Calculated properties

LiYI<sub>4</sub> [No. 10]
functional: r²SCAN+rVV10
average in-plane hole effective mass: 2.61 mₑ